DFT results

| Crystal | Symmetry | Method | Remark | Result |
|---|---|---|---|---|
| ordered Rb₀.₅Na₀.₅SbS₂ | C2 | DFT (r2SCAN) | - | calculated minimum vertical band gap 1.844 eV |
| ScGaAlN₃ | Imm2 | DFT (r2SCAN) | without LO-TO splitting | maximum zone-center phonon frequency (no LO-TO splitting) 653 cm-1 |